DFT results

1. orthorhombic germanium monosulfide (Pnma), carriers: electrons, per-atom: 0.05: r²SCAN r2SCAN-calculated critical temperature for superconductivity at an electron doping level of 0.05 per atom 5.6 K, anisotropic T$_{c}$ at a doping of 0.05 electrons per atom (r2SCAN) 5.7 K, λ (r2SCAN, electron doping of 0.05 e/atom) 0.74, r2SCAN logarithmically averaged phonon energy ħω_log with 0.05 added electrons per atom 12.8 meV
2. FeAuO$_{2}$ (P4$_{1}$2$_{1}$2): r2SCAN+U calculated bandgap energy 2.2 eV